DFT results

## NaLa2BiSe2 in P-3m1
rev-vdW-DF2 results
formation energy: -1.52 eV/atom

## Nb3As2Te2 in R3m
r²SCAN+rVV10 results
formation energy: -0.65 eV/atom

## Cr2O3 in Immm
r²SCAN+U results
formation energy: -2.31 eV/atom
experimental value: Cr2O3 (R-3c): formation enthalpy -1140 kJ/mol

## NaSnB6 in Cmce
r2SCAN results
formation energy: 0.06 eV/atom

## Y4Mg3Ag10 in Cmce
r2SCAN results
formation energy: -0.30 eV/atom

## VSbO4 in I41/a
r2SCAN results
formation energy: -1.97 eV/atom

## YBiGaSbO7 in Imma
r2SCAN results
formation energy: -2.19 eV/atom

## LiCa4GaAs4 in Cm
r2SCAN results
formation energy: -1.18 eV/atom

## TlCuCd2Sb2S6 in I-42m
r2SCAN results
formation energy: -0.51 eV/atom

## AcVO3 in Pm-3m
r2SCAN results
formation energy: -3.28 eV/atom

## chalcopyrite CuAlTe2
r²SCAN+rVV10 results
formation energy: -0.40 eV/atom

## Cs2Li2SnO4 in P-1
HSE06 results
formation energy: -1.67 eV/atom